Relaxed structures from a DFT study of one Ar atom on free-standing monolayer 1H-WSe2 with one Se vacancy in the upper face

They can include metastable forms, forms that only their symmetry keeps from distorting, and reference structures, such as a clean host or a free molecule. Many lattices were held, and may come from another functional. Learned potentials proposed many of the starting structures, and made any amorphous part.

A sheet (1 Ar, 53 Se and 27 W atoms), relaxed in r2SCAN+rVV10:
81
Lattice="14.869 8.5846 0 -14.869 8.5846 0 0 0 17" pbc="T T F"
Se -0.001 0.001 5.554
Se -1.664 2.837 5.729
Se 1.663 2.837 5.729
Se -11.582 8.609 5.729
Se 11.58 8.609 5.729
Se -1.625 14.312 5.729
Se 1.624 14.312 5.729
Se -4.961 2.865 5.78
Se 4.96 2.865 5.78
Se -9.912 5.724 5.769
Se -6.609 5.726 5.794
Se -3.307 5.718 5.788
Se 0 5.725 5.769
Se 3.305 5.718 5.788
Se 6.608 5.726 5.794
Se 9.911 5.724 5.769
Se -8.266 8.59 5.788
Se -4.957 8.586 5.802
Se -1.654 8.585 5.794
Se 1.653 8.585 5.794
Se 4.956 8.586 5.802
Se 8.264 8.591 5.788
Se -6.608 11.446 5.794
Se -3.299 11.449 5.787
Se -0.001 11.443 5.78
Se 3.297 11.449 5.788
Se 6.606 11.446 5.794
W -1.534 0.887 7.323
W 1.533 0.886 7.323
W -0.001 15.4 7.323
W -3.293 3.791 7.432
W -0.001 3.776 7.39
W 3.292 3.791 7.432
W -11.601 6.699 7.39
W -8.274 6.682 7.446
W -1.65 6.665 7.446
W 1.648 6.665 7.446
W 8.273 6.682 7.446
W 11.6 6.699 7.39
W -9.941 9.543 7.432
W 9.94 9.543 7.432
W -4.947 12.41 7.446
W -1.636 12.424 7.432
W 1.635 12.424 7.432
W 4.946 12.41 7.446
W -6.607 3.815 7.453
W 6.605 3.815 7.452
W -4.953 6.672 7.458
W 4.952 6.672 7.458
W -6.616 9.54 7.458
W -3.301 9.546 7.458
W -0.001 9.543 7.452
W 3.3 9.546 7.458
W 6.615 9.54 7.458
Se -1.594 2.752 9.041
Se 1.592 2.752 9.041
Se -11.691 8.59 9.041
Se 11.689 8.59 9.041
Se -1.587 14.415 9.041
Se 1.585 14.415 9.041
Se -4.938 2.852 9.105
Se 4.937 2.852 9.105
Se -6.619 5.726 9.113
Se -3.29 5.694 9.108
Se -0.001 5.671 9.086
Se 3.289 5.694 9.108
Se 6.618 5.725 9.113
Se -9.959 5.751 9.086
Se 9.958 5.751 9.086
Se -8.295 8.588 9.108
Se -4.957 8.586 9.119
Se -1.649 8.577 9.113
Se 1.648 8.577 9.113
Se 4.956 8.586 9.12
Se 8.293 8.588 9.108
Se -6.603 11.455 9.113
Se -3.286 11.475 9.108
Se -0.001 11.469 9.105
Se 3.284 11.475 9.108
Se 6.602 11.455 9.113
Ar 14.853 8.592 11.446

A sheet (1 Ar, 53 Se and 27 W atoms), relaxed in r2SCAN+rVV10:
81
Lattice="14.869 8.5846 0 -14.869 8.5846 0 0 0 17" pbc="T T F"
Se 4.928 2.844 5.112
Se -6.629 5.717 5.106
Se -3.301 5.687 5.111
Se -0.011 5.664 5.132
Se 3.279 5.687 5.11
Se 6.607 5.717 5.106
Se 9.946 5.742 5.132
Se -8.303 8.58 5.11
Se -4.967 8.578 5.1
Se -1.659 8.569 5.106
Se 1.638 8.568 5.106
Se 4.946 8.577 5.1
Se 8.282 8.58 5.11
Se -6.613 11.447 5.106
Se 6.592 11.446 5.106
Se 9.92 11.429 5.113
Se -3.297 11.466 5.11
Se -0.011 11.459 5.113
Se 3.275 11.466 5.111
Se 4.901 14.326 5.131
Se -1.605 2.746 5.175
Se 1.583 2.745 5.175
Se -11.7 8.581 5.175
Se 11.677 8.581 5.175
Se -1.599 14.405 5.174
Se 1.576 14.405 5.174
W -3.304 3.784 6.785
W -0.011 3.767 6.826
W 3.282 3.783 6.785
W 6.595 3.807 6.766
W -8.285 6.674 6.772
W -4.963 6.663 6.761
W -1.66 6.657 6.773
W 1.638 6.656 6.773
W 4.941 6.663 6.761
W 8.263 6.674 6.772
W 11.589 6.69 6.826
W -9.95 9.534 6.784
W -6.627 9.531 6.76
W -3.311 9.538 6.761
W -0.011 9.534 6.767
W 3.29 9.538 6.761
W 6.605 9.531 6.761
W 9.929 9.534 6.785
W -4.957 12.402 6.772
W -1.647 12.415 6.785
W 1.625 12.415 6.785
W 4.935 12.402 6.772
W 8.252 12.391 6.766
W 3.258 15.274 6.825
W 1.522 0.878 6.892
W 13.325 9.463 6.89
W -0.011 15.391 6.89
Se 4.948 2.856 8.438
Se -6.62 5.718 8.424
Se -3.317 5.709 8.432
Se -0.011 5.716 8.449
Se 3.295 5.709 8.431
Se 6.597 5.717 8.424
Se 9.902 5.716 8.448
Se -8.277 8.582 8.431
Se -4.967 8.578 8.417
Se -1.665 8.577 8.425
Se 1.643 8.577 8.425
Se 4.946 8.577 8.417
Se 8.255 8.582 8.431
Se -6.618 11.438 8.424
Se -3.309 11.441 8.431
Se -0.011 11.435 8.438
Se 3.287 11.441 8.431
Se 6.596 11.438 8.424
Se 9.898 11.441 8.438
Se 4.945 14.3 8.448
Se -1.674 2.827 8.487
Se 1.652 2.829 8.487
Se -11.591 8.599 8.485
Se 11.571 8.6 8.486
Se -1.635 14.304 8.486
Se 1.613 14.305 8.487
Se 14.856 8.576 8.66
Ar -13.079 9.598 11.9

A sheet (1 Ar, 53 Se and 27 W atoms), relaxed in r2SCAN+rVV10:
81
Lattice="14.869 8.5846 0 -14.869 8.5846 0 0 0 17" pbc="T T F"
Se -1.697 2.902 5.703
Se -6.583 5.664 5.749
Se 3.267 5.874 5.685
Se -8.149 8.477 5.684
Se 8.244 8.538 5.746
Se -1.686 8.612 5.743
Se 1.614 8.636 5.749
Se 11.588 8.594 5.741
Se 6.615 11.403 5.743
Se -3.353 11.455 5.746
Se 1.665 14.249 5.703
Se -1.633 14.323 5.741
Se 1.541 2.994 5.766
Se -3.325 5.727 5.755
Se 6.555 5.668 5.773
Se 9.908 5.72 5.785
Se -0.043 5.803 5.751
Se -11.505 8.422 5.766
Se -4.951 8.577 5.763
Se 4.953 8.593 5.763
Se -6.683 11.427 5.773
Se 3.297 11.426 5.755
Se 9.897 11.404 5.762
Se -0.045 11.453 5.762
Se 5.004 14.23 5.751
Se 4.757 2.746 5.869
W -1.739 1.092 7.406
W -3.322 3.809 7.415
W 6.517 3.763 7.434
W -0.162 3.922 7.427
W 3.155 4.138 7.437
W -8.206 6.618 7.425
W -4.964 6.657 7.42
W -1.687 6.724 7.419
W 4.923 6.692 7.427
W 8.217 6.65 7.424
W 11.606 6.7 7.417
W 1.628 6.754 7.425
W -9.707 9.248 7.437
W -6.613 9.502 7.427
W 3.283 9.541 7.42
W 6.619 9.517 7.419
W 9.892 9.484 7.413
W -3.318 9.559 7.419
W -0.043 9.556 7.417
W 4.98 12.346 7.418
W -5.001 12.375 7.424
W -1.709 12.409 7.413
W 1.638 12.388 7.415
W 8.254 12.354 7.417
W 0.076 15.117 7.406
W 3.316 15.068 7.427
W 2.773 1.601 7.462
Se 0.51 0.294 7.577
Se 4.761 2.748 9.013
Se -1.704 2.891 9.13
Se 1.536 3.037 9.128
Se -6.578 5.658 9.092
Se -3.324 5.722 9.08
Se 6.559 5.676 9.085
Se 9.914 5.724 9.059
Se -0.051 5.81 9.095
Se -11.471 8.397 9.127
Se 8.25 8.544 9.092
Se -4.944 8.574 9.08
Se -1.685 8.613 9.093
Se 1.611 8.643 9.092
Se 4.954 8.601 9.08
Se 11.599 8.606 9.084
Se -6.674 11.426 9.085
Se 3.294 11.429 9.08
Se 6.617 11.403 9.093
Se 9.899 11.401 9.067
Se -3.344 11.457 9.092
Se -0.045 11.457 9.067
Se 1.651 14.248 9.129
Se 5.007 14.22 9.095
Se -1.616 14.327 9.084
Se 3.268 5.888 9.174
Se -8.136 8.47 9.174
Ar 0.06 0.055 11.316
